Calculated properties

Crystal; Space group; System; Functional; Remark; Result; expt.
(10-10) ZrTi₂ surface; #191; 16.1 Å film; WC; doubtful: it includes the strain energy of another functional's geometry; surface energy 2.2 J m-2; -
(010) beta-FeB surface; #62; 5.9 Å film; DFT-PBE; -; "density of states N(E) averaged over approximately E_F ± 0.2 eV 0.944 states/eV per atom; spin polarisation in the vicinity of the Fermi level -40.45 %; largest local magnetic moment (spin contribution) 1.598 μB"; -
HfNb₈N₉; #44; close pair; vdW-DF-cx; doubtful: it includes the strain energy of another functional's geometry; defect–defect interaction energy (negative if attractive) 0.072 eV; -
ZrTi3N4; C2/m; (010) surface, 4.6 Å film; DFT-PBEsol; -; density of states N(E) averaged over approximately E_F ± 0.2 eV 0.529 states/eV per atom; -
LiInSe2; Pna21; (010) surface, 4.3 Å film; PBEsol+D3; doubtful: it includes the strain energy of another functional's geometry; surface energy 0.5 J m-2; -
(11-20) InF₃ surface; #167; 13.5 Å film; DFT-PBEsol; -; "nearest-neighbor distance averaged over all atoms 2.046 Å; vertical distance between the film's topmost and bottommost nuclei 13.67 Å; shortest nearest-neighbor distance 1.928 Å"; -
(11-20) Si₃CGe₂ surface; #156; 7.3 Å film; PET-OMat-S (machine-learned potential); -; surface energy 0.6 J m-2; -
YAlO₃; #155; -; DFT-PBEsol; doubtful; orientationally averaged effective hole mass (harmonic average) 1.680 mₑ; -
CoSn₂; #140; -; DFT-PBEsol; -; "cell parameter a 6.278 Å; c lattice constant 5.399 Å"; a = 6.36, c = 5.45 Å (CuAl2 type, X-ray diffraction)
TiO₂-II; #60; neutral Ti-site vacancy, 24-atom cell, O-rich; MACE-MPA-0 (machine-learned potential); -; defect formation energy 4.8 eV; -
purple plague (AuAl₂); -; neutral Al-site vacancy, 24-atom cell; DFT-PBEsol; -; density of states N(E) averaged over approximately E_F ± 0.4 eV 0.346 states/eV per atom; -
K; Im-3m; (110) surface, 3.7 Å film; DFT-PBEsol; -; vertical distance between the film's topmost and bottommost nuclei 0.000 Å; -